Simulation summary

With DFT (PBEsol), we obtain for Al2NaKTe4 [I422] a static dielectric constant of 15.6. With GFN1-xTB (tight binding), we obtain for ReMo2TiS8 [Pmm2] (-1% biaxial strain in the (010) plane) a density of states within about 0.4 eV of the Fermi level of 0.587 states/eV per atom. With GFN1-xTB (tight binding), we obtain for B2NP [R3m] (-1.6% biaxial strain in the (0001) plane) a lowest optical phonon at the zone centre (negative if imaginary) of 280.7 cm⁻¹. Calculations on AgNaTe [P4/nmm] with DFT (PBE) yield an elastic constant C13 of 22.01 GPa, an elastic constant C33 of 44.61 GPa, an elastic constant C44 of 11.71 GPa, a Poisson's ratio (Hill average) of 0.324, a longitudinal speed of sound in a polycrystal of 2.863 km/s and a transverse speed of sound in a polycrystal of 1.460 km/s. Calculations on CaC2-type BaO2 with HSE06@PBE yield a theoretical smallest direct gap of 3.898 eV. Calculations on RuCoSnAl [P4mm] with TPSS yield a density of states within about 0.2 eV of the Fermi level of 0.298 states/eV per atom, a mean Fermi velocity of 5.239 10⁵ m/s, a spin polarisation near the Fermi level of 20.63 % and a largest spin moment on one atom of 0.593 μB. Calculations on NiInO3 [P4mm] with PET-OMat-S (machine-learned potential) (remark: not the ground state) yield a lowest optical phonon at the zone centre (negative if imaginary) of -201.2 cm⁻¹. With DFT (PBEsol), we obtain for TaHf2GeO8 [Pmm2] a volume of 10.7 Å³/atom. Calculations on Ru4Ge3Si [R3] with PET-MAD-S 1.6 (machine-learned potential) yield a formation energy of -0.35 eV/atom. With rev-vdW-DF2, we obtain for AgPdNa2F6 [Fm-3m] a theoretical band gap of 0.00 eV. Calculations on GaB3N3P [Pmm2] with PET-MAD-S 1.6 (machine-learned potential) (remark: doubtful: it includes the strain energy of another functional's geometry) yield a formation energy of -0.42 eV/atom. Calculations on Mo2PTe2 [R-3m] with PBE+D3(BJ) yield a density of states within about 0.2 eV of the Fermi level of 0.957 states/eV per atom, a spin polarisation near the Fermi level of 34.03 % and a largest spin moment on one atom of 0.288 μB. Calculations on paraelectric LiNbO3 [R-3c] with r²SCAN+rVV10 (remark: doubtful: it includes the strain energy of another functional's geometry) yield a formation energy of -2.71 eV/atom. As measured, LiNbO3 (hexagonal, R3c) has a formation enthalpy of -1365.2 kJ/mol (298 K). Calculations on Ti2HfSiO8 [Pm] (-1.5% uniaxial strain along [010]) with DFT (r2SCAN) yield a lattice constant a of 4.564 Å, a lattice constant b of 2.919 Å, a lattice constant c of 9.193 Å, a density of 5.835 g/cm³, a mean distance to the nearest neighbour of 1.885 Å and a shortest distance from Si to its first shell of neighbours of 1.757 Å. Calculations on BiTlSe2 [R-3m] with DFT (r2SCAN) yield a volume of 30.2 Å³/atom. With DFT (PBE), we obtain for β-Ga2O3 [C2/m] (+2% biaxial strain in the (001) plane) a longest distance from Ga to its first shell of neighbours of 2.136 Å and a strain normal to the (001) plane of -1.075 %.